Calculated properties

HSE06-D3(BJ) on r2SCAN+rVV10 geometries run on one H2 molecule on free-standing graphene with a trivacancy (remark: r2SCAN+rVV10 missed its lab check on the few such cases measured; bonds of the sheet break open; one such state, which may not be the lowest) finished: energy relative to the free gas, dissociated and chemisorbed = -3.61 eV
rev-vdW-DF2 on r2SCAN+rVV10 geometries run on one Ar atom on free-standing graphene with a trivacancy (remark: r2SCAN+rVV10 missed its lab check on the few such cases measured; partly strain, at r2SCAN+rVV10's lattice constant) finished: energy at the top of the permeation barrier, measured from the gas-phase level = 4.62 eV
RPBE-D3(0) on r2SCAN+rVV10 geometries run on one Ar atom on free-standing monolayer 1H-WSe2 with two Se vacancies, one in each face and as close as they can be (remark: r2SCAN+rVV10 missed its lab check on the few such cases measured; bonds of the sheet break open; new bonds form within the sheet; partly strain, at r2SCAN+rVV10's lattice constant) finished: energy at the top of the permeation barrier, measured from the gas-phase level = 6.16 eV, permeation barrier from the physisorbed state = 6.33 eV